Simulation summary

β-Ga2O3 in C2/m, N on O's site next to Sn on Ga's site, in its lowest form at each charge by HSE (remark: the supercell may bias an open shell's anisotropy; not checked against measurements) => change in formation energy at a hydrostatic volume change of -1.5% (charge +1, Fermi level at the valence band top) 142 meV, change in formation energy at a hydrostatic volume change of +1.5% (charge +1, Fermi level at the valence band top) -139 meV, change in formation energy at -2% biaxial strain in the (001) plane (charge +1, Fermi level at the valence band top) 330 meV, change in formation energy at +2% biaxial strain in the (001) plane (charge +1, Fermi level at the valence band top) -242 meV, change in formation energy at -1% strain under uniaxial stress along [100] (charge +1, Fermi level at the valence band top) 36 meV, change in formation energy at +1% strain under uniaxial stress along [100] (charge +1, Fermi level at the valence band top) -35 meV
α-alumina in R-3c, Ga at the Al position next to the O self-interstitial, ground-state structure at each charge state q by HSE (remark: the supercell may bias an open shell's anisotropy; not checked against measurements) => change in formation energy at a hydrostatic volume change of -1.5% (charge +1, Fermi level at the valence band top) 307 meV, change in formation energy at a hydrostatic volume change of +1.5% (charge +1, Fermi level at the valence band top) -299 meV, change in formation energy at -2% biaxial strain in the (001) plane (charge +1, Fermi level at the valence band top) 753 meV, change in formation energy at +2% biaxial strain in the (001) plane (charge +1, Fermi level at the valence band top) -505 meV, change in formation energy at -1% strain under uniaxial stress along [100] in the most favourable orientation (charge +1, Fermi level at the valence band top) 101 meV, change in formation energy at +1% strain under uniaxial stress along [100] in the most favourable orientation (charge +1, Fermi level at the valence band top) -137 meV
wurtzite ZnO in P63mc, Li on Zn's site next to interstitial Li, in its lowest form at each charge by HSE (remark: not checked against measurements) => change in formation energy at a hydrostatic volume change of -1.5% (charge 0) 28 meV, change in formation energy at a hydrostatic volume change of +1.5% (charge 0) -32 meV, change in formation energy at -2% biaxial strain in the (001) plane (charge 0) 26 meV, change in formation energy at +2% biaxial strain in the (001) plane (charge 0) -39 meV, change in formation energy at -1% strain under uniaxial stress along [100] in the most favourable orientation (charge 0) -8 meV, change in formation energy at +1% strain under uniaxial stress along [100] in the most favourable orientation (charge 0) -11 meV
wurtzite aluminum nitride in P63mc, vanadium at the Al position, ground-state structure at each charge state q by HSE (remark: not checked against measurements) => change in formation energy at a hydrostatic volume change of -1.5% (charge 0) 72 meV, change in formation energy at a hydrostatic volume change of +1.5% (charge 0) -70 meV, change in formation energy at -2% biaxial strain in the (001) plane (charge 0) 191 meV, change in formation energy at +2% biaxial strain in the (001) plane (charge 0) -207 meV, change in formation energy at -1% strain under uniaxial stress along [100] (charge 0) 34 meV, change in formation energy at +1% strain under uniaxial stress along [100] (charge 0) -37 meV
β-silicon carbide, Ag at the Si position, ground-state structure at each charge state q by HSE (remark: not checked against measurements) => change in formation energy at a hydrostatic volume change of -1.5% (charge 0) 189 meV, change in formation energy at a hydrostatic volume change of +1.5% (charge 0) -185 meV, change in formation energy at -2% biaxial strain in the (001) plane in the most favourable orientation (charge 0) 313 meV, change in formation energy at +2% biaxial strain in the (001) plane in the most favourable orientation (charge 0) -345 meV, change in formation energy at -1% strain under uniaxial stress along [110] in the most favourable orientation (charge 0) 84 meV, change in formation energy at +1% strain under uniaxial stress along [110] in the most favourable orientation (charge 0) -90 meV
alpha-quartz silica in P3221, C at the O position next to P at the Si position, ground-state structure at each charge state q by HSE (remark: the supercell may bias an open shell's anisotropy; not checked against measurements) => change in formation energy at a hydrostatic volume change of -1.5% (charge +1, Fermi level at the valence band top) -2 meV, change in formation energy at a hydrostatic volume change of +1.5% (charge +1, Fermi level at the valence band top) 6 meV, change in formation energy at -2% biaxial strain in the (001) plane (charge +1, Fermi level at the valence band top) -17 meV, change in formation energy at +2% biaxial strain in the (001) plane (charge +1, Fermi level at the valence band top) 37 meV, change in formation energy at -1% strain under uniaxial stress along [100] in the most favourable orientation (charge +1, Fermi level at the valence band top) -24 meV, change in formation energy at +1% strain under uniaxial stress along [100] in the most favourable orientation (charge +1, Fermi level at the valence band top) -4 meV
monoclinic hafnium oxide in P21/c, Y at the Hf position next to Cu at an interstitial site, ground-state structure at each charge state q by HSE (remark: not checked against measurements) => change in formation energy at a hydrostatic volume change of -1.5% (charge 0) 208 meV, change in formation energy at a hydrostatic volume change of +1.5% (charge 0) -234 meV, change in formation energy at -2% biaxial strain in the (001) plane (charge 0) 476 meV, change in formation energy at +2% biaxial strain in the (001) plane (charge 0) -503 meV, change in formation energy at -1% strain under uniaxial stress along [100] (charge 0) 76 meV, change in formation energy at +1% strain under uniaxial stress along [100] (charge 0) -82 meV
HfSiO4 in I41/amd, F on O's site next to P on Si's site, in its lowest form at each charge by HSE (remark: not checked against measurements) => change in formation energy at a hydrostatic volume change of -1.5% (charge 0) 45 meV, change in formation energy at a hydrostatic volume change of +1.5% (charge 0) -53 meV, change in formation energy at -2% biaxial strain in the (001) plane (charge 0) -31 meV, change in formation energy at +2% biaxial strain in the (001) plane (charge 0) 6 meV, change in formation energy at -1% strain under uniaxial stress along [100] in the most favourable orientation (charge 0) -19 meV, change in formation energy at +1% strain under uniaxial stress along [100] in the most favourable orientation (charge 0) -15 meV